Computed values

cubic indium oxide, Al–Mg complex (AlIn–MgIn), charge 0, spin 1/2, on the In site with 6 O at a mean 2.18 Å and the In site with 6 O at a mean 2.19 Å, about C1 symmetry, nucleus: In with 6 O at 2.10 to 2.28 Å, 4.67 Å from the atom with the most spin
functional: PBEsol on HSE06 geometries
remark: a lower, rearranged state exists
¹¹⁵In nuclear quadrupole coupling constant: -168 MHz
N↑ − N↓ in the atom's Voronoi cell: 0.003 electrons